compound; space group; method; result
monoclinic NbSeO4; P21/c, monoclinic; r2SCAN+rVV10; "calculated density 4.25 g/cm³; ΔE vs. competing phases 153 meV per atom; cohesion energy 5.33 eV/atom"
Mg3Fe4Pd6ZnAl6; Pmmm; r2SCAN; "modulus of elasticity in shear 58 GPa; Young's modulus (Y) 150 GPa"